First-principles data

tetragonal IrNi2InB in P4/mmm, tetragonal
functional: PET-OMat-S (machine-learned potential)
shear modulus (Hill average): 58.59 GPa
Young's modulus (Hill average): 159.2 GPa
elastic constant C11: 298.9 GPa
elastic constant C12: 130.5 GPa
elastic constant C13: 104.7 GPa
elastic constant C33: 420.2 GPa

ZnHg3S2Te2 in R3m
functional: DFT (PBEsol)
shear modulus (Hill average): 16.44 GPa
Young's modulus (Hill average): 44.54 GPa
elastic constant C11: 77.31 GPa
elastic constant C12: 39.28 GPa
elastic constant C13: 35.01 GPa
elastic constant C33: 86.15 GPa

Si-III, at 4 GPa
functional: r2SCAN meta-GGA
shear modulus (Hill average): 79.53 GPa
Young's modulus (Hill average): 192.2 GPa
elastic constant C11: 220.1 GPa
elastic constant C12: 54.61 GPa
elastic constant C44: 77.46 GPa
Poisson's ratio (Hill average): 0.208
observed: Si (Fd-3m) at ambient pressure: shear modulus 68.1 GPa (treated as isotropic solid), Young's modulus 160 GPa (298 K); Si (diamond cubic, Fd-3m) at ambient pressure: Poisson's ratio 0.28 (300 K, (100) orientation)

monoclinic Zr2WTiSi4 in Pm, monoclinic
functional: MACE-MPA-0 (machine-learned potential)
shear modulus (Hill average): 90.28 GPa
Young's modulus (Hill average): 226.8 GPa
Poisson's ratio (Hill average): 0.256
longitudinal speed of sound in a polycrystal: 6.340 km/s
transverse speed of sound in a polycrystal: 3.631 km/s
elastic Debye temperature: 477.0 K

cubic NbRhSi in F-43m, cubic
functional: PET-OMAD-S (machine-learned potential)
shear modulus (Hill average): 83.85 GPa
Young's modulus (Hill average): 218.4 GPa
elastic constant C11: 277.8 GPa
elastic constant C12: 137.1 GPa
elastic constant C44: 94.26 GPa
Poisson's ratio (Hill average): 0.302

orthorhombic LaWO4 in Cmmm, orthorhombic
functional: PET-OMat-S (machine-learned potential)
shear modulus (Hill average): 52.97 GPa
Young's modulus (Hill average): 142.6 GPa
Poisson's ratio (Hill average): 0.346
longitudinal speed of sound in a polycrystal: 5.620 km/s
transverse speed of sound in a polycrystal: 2.726 km/s
elastic Debye temperature: 369.7 K

orthorhombic In2BAl2Sb5 in Imm2, orthorhombic
functional: PET-OMat-S (machine-learned potential)
shear modulus (Hill average): 26.33 GPa
Young's modulus (Hill average): 66.88 GPa
Poisson's ratio (Hill average): 0.270
Vickers hardness (empirical estimate): 3.976 GPa
longitudinal speed of sound in a polycrystal: 4.072 km/s
transverse speed of sound in a polycrystal: 2.286 km/s

tetragonal AgCdPO4 in I-4, tetragonal
functional: DFT (PBEsol)
shear modulus (Hill average): 9.41 GPa
Young's modulus (Hill average): 26.92 GPa
elastic constant C11: 93.32 GPa
elastic constant C12: 77.91 GPa
elastic constant C13: 64.22 GPa

tetragonal ErCoSi in P4/nmm, tetragonal
functional: SevenNet-0 (machine-learned potential)
shear modulus (Hill average): 28.51 GPa
Young's modulus (Hill average): 75.27 GPa
elastic constant C11: 129.5 GPa
elastic constant C12: 49.55 GPa
elastic constant C13: 52.20 GPa
elastic constant C33: 79.06 GPa

TiSi2O6 in C2
functional: PET-OMAD-S (machine-learned potential)
shear modulus (Hill average): 20.42 GPa
Young's modulus (Hill average): 42.76 GPa
highest zone-centre vibration of the computed cell: 1087 cm⁻¹
Poisson's ratio (Hill average): 0.047
longitudinal speed of sound in a polycrystal: 4.161 km/s
transverse speed of sound in a polycrystal: 2.869 km/s

hexagonal Cs4Na2AsP in P-6m2, hexagonal
functional: PET-OMat-S+D3(BJ) (machine-learned potential)
shear modulus (Hill average): 7.51 GPa
Young's modulus (Hill average): 18.47 GPa
elastic constant C11: 28.75 GPa
elastic constant C12: 10.32 GPa
elastic constant C13: 8.37 GPa
elastic constant C33: 9.44 GPa

CsK2CeCl6 in R3
functional: MACE-MPA-0 (machine-learned potential)
shear modulus (Hill average): 3.06 GPa
Young's modulus (Hill average): 8.39 GPa
elastic constant C11: 17.21 GPa
elastic constant C12: 10.87 GPa
elastic constant C13: 7.77 GPa
elastic constant C33: 12.50 GPa